PBE predicts that orthorhombic PbHgSSe in Pmm2, No. 25 (remark: doubtful) has a density of states within about 0.2 eV of the Fermi level of 0.104 states/eV per atom.
r2SCAN predicts that Li2Mn3AsO8 in C2/m has a largest spin moment on one atom of 3.740 μB.
PBEsol predicts that orthorhombic AgAu$_2$ in Immm, No. 71 (-4.5% biaxial strain in the (001) plane) (remark: without LO-TO splitting) has a highest zone-center phonon frequency of 157 cm-1.
PBE predicts that AuScO2 in R-3m has a mean electron effective mass of 0.62 m_e.